Calculated properties

Calculations on a neutral Ge vacancy in KLaGeS4 [P21] (28-atom cell) with LDA yield a calculated max. energy gap near EF of 1.425 eV and a calculated highest occupied to lowest unoccupied eigenvalue gap of 1.425 eV. Measurements on undoped KLaGeS4 (monoclinic, P21) find a band gap of 3.4 eV. Calculations on Sn_Pb in tetragonal intermetallic Y2Au2Pb [P42/mnm, No. 136] (1 in every 8 substituted) with r²SCAN yield an electronic density of states near the Fermi level (within about 0.4 eV) of 0.441 states/eV per atom. Calculations on neutral V_Br (next to 3 Ca) in a sheet of calcium manganese bromide Ca2MnBr6 (supercell of 27 atoms) with r²SCAN (remark: doubtful) yield an ionization potential of 3.24 eV. Calculations on B_S (site 3 of 3) in monoclinic Sc6GeS5 [C2/m, No. 12] (1 in every 20 substituted) with HSE06 (remark: doubtful) yield a substitutional energy of 2.15 eV.